Computed values

Within PET-OMat-S (machine-learned potential), monoclinic Sn4K4As2SbP (Cm, #8) is found to have a lowest zone-centre optic mode frequency (negative when imaginary) of 32.63 cm⁻¹.
rhombohedral ordered Ga0.4Al0.6P (R3m, #160) ([11-20] axis strained uniaxially by +1.2%) was studied in DFT (PBEsol), where its conduction-band effective mass equals 0.35 m_0.
Within rMGGAC, antiperovskite Co3FeN ([110] axis strained uniaxially by +2.4%) is found to have a DOS near EF (about ±0.2 eV) of 0.565 states/eV per atom, an electron spin polarization in an energy window around EF of -81.80 % and a maximum local spin moment of 3.293 μB.
Within GW (G0W0 from r²SCAN), orthorhombic NbY3O7 (Cmcm, #63) is found to have a calculated VBM–CBM gap of 4.77 eV.
In4Ga2N3As3 (P3m1) was studied in DFT (PBEsol), where its volume equals 19.7 A^3/atom.
Within MACE-MPA-0 (machine-learned potential), monoclinic Ti2BiNaO6 (C2/c, #15) is found to have a lowest zone-centre optic mode frequency (negative when imaginary) of 31.23 cm⁻¹.
Within r2SCAN meta-GGA, L12 TaRh3 (Pm-3m) is found to have a calculated VBM–CBM gap of 0.00 eV.
Within HSE06 hybrid DFT, orthorhombic PbTlCl3 (Pnma, #62) (in the TlPbBr3 lattice) (remark: doubtful: a control may not isolate what it is meant to, or may not be quite as described) is found to have a calculated minimum direct band gap of 4.163 eV.
Within HSE06 hybrid DFT, trigonal LaBaNaBr6 (P3, #143) (+1% equibiaxial strain in (0001)) is found to have an out-of-plane strain ε⊥ for the (0001) orientation of -1.115 %.
Within MACE-MPA-0 (machine-learned potential), tetragonal MgGeZn2O4 (I-42m, #121) is found to have a volume of 13.4 A^3/atom.
AgCd2AlSe4 (Cm) (-3% uniaxial strain along [100]) was studied in HSE06 hybrid DFT, where its volume equals 26.7 A^3/atom.
tetragonal Sn4Se5 (I4/m, #87) (strained +1.5% in shear between [100] and [001]) was studied in r2SCAN meta-GGA, where its avg. NN distance rNN equals 2.807 Å, its distance from tin to the closest atom in its first coordination shell equals 2.802 Å and its largest Sn–ligand distance in the first coordination shell equals 3.001 Å.
tetragonal CoHgC4N4Se4 (I-4, #82) (+0.8% equibiaxial strain in (001)) was studied in r2SCAN meta-GGA (remark: doubtful: it relaxed to a cell whose proportions differ from the given one's by over 8%), where its direction-averaged hole mass mh (harmonic mean) equals 2.707 m_0, its maximum local spin moment equals 2.482 μB, its strain energy equals 0.155 meV/atom and its mean in-plane stress σ∥ (positive = tensile) equals 0.141 GPa.
monoclinic Sn5Zn2Hf4 (P2/m, #10) was studied in SevenNet-l3i5 (machine-learned potential), where its lowest zone-centre optic mode frequency (negative when imaginary) equals 24.07 cm⁻¹.
orthorhombic V2CrCN2 (Fmmm, #69) (-1% equibiaxial strain in (001)) was studied in DFT (PBEsol), where its net magnetization equals 0.00 Bohr magnetons per atom.
hexagonal LuKO2 (P63/mmc, #194) (external pressure of 10 GPa) was studied in PBEsol0, where its calculated minimum direct band gap equals 6.644 eV.